| Compound | Space group | System | Theory | ⟨d(B–As)⟩ (defect B, 4 neighbors, 64-site cell, 1 k-point) [Å] | net spin magnetic moment [μ_B] |
|---|---|---|---|---|---|
| zinc blende gallium arsenide | F-43m, No. 216 | defect pair of substitutional B on the Ga site and substitutional Cu on the Ga site, q = -1, point group Cs | r2SCAN | 2.174 | 1 |